We ran r2SCAN meta-GGA on HfFe₅B₂ in Immm, No. 71 and found that its site-resolved magnetic moment (Hf) is -0.19 Bohr magnetons and its site-resolved magnetic moment (B) is -0.18 Bohr magnetons. We ran r²SCAN+rVV10 shifted to the HSE06 gap on Cs5AgSb2 in R-3m and found that its calculated optical absorption onset relative to Eg is 0.40 eV, its energy at which direct absorption first reaches 10 per micrometre is 2.17 eV, its absorption coefficient at 589 nm from direct transitions is 8.3 per μm and its ideal solar cell efficiency for a 0.5 μm thick absorber with direct absorption only is 18.3 %.